We ran PET-OMat-S (machine-learned potential) on HfCo2Al5(100) in #139 (thickness t = 9.8 Å) and found that its γ_surf is 1.91 J m⁻².

We ran PBEsol on TaNb2As(100) in #82 (thickness t = 10.3 Å) and found that its γ_surf is 2.40 J m⁻².

We ran r²SCAN+SOC on the (100) surface of Pd2SnP in Pnma (13.8 Å film) (remark: doubtful: it includes the strain energy of another functional's geometry) and found that its γ_surf is 0.95 J m⁻².

We ran MEAM (force field) on Ti5Pd(100) in #65 (thickness t = 6.6 Å) and found that its γ_surf is 2.64 J m⁻².

We ran mBEEF on the (100) surface of YCu2Ga2 in P4/nmm (4.0 Å film) (remark: doubtful: it includes the strain energy of another functional's geometry) and found that its γ_surf is 1.32 J m⁻².

We ran r²SCAN+D4 on potassium hydrogen selenite(001) in #2 (thickness t = 11.7 Å) and found that its γ_surf is 0.20 J m⁻².

When Rb4SeTe(11-20) in #166 (thickness t = 8.7 Å) is calculated with PBEsol, the γ_surf is 0.21 J m⁻².

When the (010) surface of BeZnS2 in Pmc21 (12.5 Å film) is calculated with PBEsol, the γ_surf is 0.58 J m⁻².

We ran PBEsol on TiNbAl6(010) in #12 (thickness t = 7.6 Å) and found that its γ_surf is 2.09 J m⁻².

We ran PBEsol on the (10-10) surface of Zr6SnBi2 in P-62m (6.7 Å film) and found that its γ_surf is 1.45 J m⁻².

When WSnS3Se(110) in #44 (thickness t = 5.1 Å) is calculated with mBEEF (remark: doubtful: it includes the strain energy of another functional's geometry), the γ_surf is 0.16 J m⁻².

We ran r²SCAN+rVV10 on the (110) surface of V3W6Cr2 in C2/m (4.2 Å film) (remark: doubtful: it includes the strain energy of another functional's geometry) and found that its γ_surf is 3.70 J m⁻².

When the (100) surface of Pd3S in Cmcm (11.0 Å film) is calculated with HSE06 (remark: doubtful: it includes the strain energy of another functional's geometry), the γ_surf is 1.20 J m⁻².

When Sc3Pd2(101) in #123 (thickness t = 12.8 Å) is calculated with HSE06 (remark: doubtful: it includes the strain energy of another functional's geometry), the γ_surf is 1.47 J m⁻².

When VCo8(110) in #139 (thickness t = 15.7 Å) is calculated with PBEsol (remark: doubtful), the γ_surf is 3.01 J m⁻².

When the (001) surface of RbPO3 in P21/c (12.0 Å film) is calculated with r²SCAN+D3(BJ)-ATM, the γ_surf is 0.34 J m⁻².

When strontium metavanadate(001) in #15 (thickness t = 11.2 Å) is calculated with HSE06 (remark: doubtful: it includes the strain energy of another functional's geometry), the γ_surf is 0.41 J m⁻².

We ran PBEsol+SOC on HfCo6Zn5(010) in #65 (thickness t = 6.1 Å) and found that its γ_surf is 2.08 J m⁻².

We ran r²SCAN on NbCo(010) in #62 (thickness t = 4.0 Å) and found that its γ_surf is 2.54 J m⁻².

We ran PET-MAD-S 1.6 (machine-learned potential) on Zr3C(11-20) in #166 (thickness t = 8.1 Å) and found that its γ_surf is 2.18 J m⁻².

When TaCo6Si6(10-11) in #191 (thickness t = 3.6 Å) is calculated with PET-OMat-S (machine-learned potential), the γ_surf is 1.84 J m⁻².

We ran LDA on Zn3Se2Te(100) in #119 (thickness t = 6.1 Å) (remark: doubtful: it includes the strain energy of another functional's geometry) and found that its γ_surf is 0.49 J m⁻².

When BaGdO2(11-20) in #166 (thickness t = 3.5 Å) is calculated with PBEsol, the γ_surf is 0.70 J m⁻².

When YZnGa3(100) in #107 (thickness t = 12.5 Å) is calculated with N12 (remark: doubtful: it includes the strain energy of another functional's geometry), the γ_surf is 0.89 J m⁻².